DFT results

Compound  Space group  Method  Result
Ca2La2Ni2O7  C2/m  r2SCAN+U  calculated band gap 1.91 eV
TlYTe2  R-3m  r2SCAN+rVV10  bulk modulus B0 36 GPa
PtGe2  Pa-3  DFT (PBE)  magnetization M 0.00 μ_B/atom
SnCl2 (tin dichloride)  Amm2  a learned potential, which relaxed it where DFT didn't  MLIP-optimized volume 25.25 Å^3/atom; energy of formation from structural optimisation using only a machine-learning force field -1.146 eV/atom; energy above hull after MLIP-only relaxation 20 meV atom⁻¹
Sc3CNCl2  P3m1  r2SCAN+rVV10  density 3.45 g cm⁻³; E_coh 5.85 eV/atom
YGaTe2  R-3m  r2SCAN+D4  density 5.57 g cm⁻³; energy above the lowest-energy combination of other phases 99 meV atom⁻¹
CaNi2AlO6  C2  r2SCAN+rVV10  density 4.12 g cm⁻³; E_coh 5.40 eV/atom
MnHfN2  P2/c  DFT (r2SCAN)  largest atomic magnetic moment 4.08 μB; saturation magnetic polarisation Js 0.00 T; magnetic energy difference ΔE = E_other − EFM (lowest-energy other order) -87 meV per magnetic atom